Calculated properties

With HSE06, we obtain for a Ga dangling bond (backed by three N) with Ge in place of the Ga near the interface of Si3N4 on the polar faces of Al0.25Ga0.75N (0.6 Å into the Al0.25Ga0.75N from interface 1, the metal face, (0001), of Al0.25Ga0.75N against Si3N4) (remark: one site in one model; a hybrid's energy for a metal is a doubtful reference; not checked against measurements) a passivation reaction energy (negative if exothermic) exchanging atoms with Ge and α-Ga (Fermi level at mid-gap of Al0.25Ga0.75N) of 1.08 eV.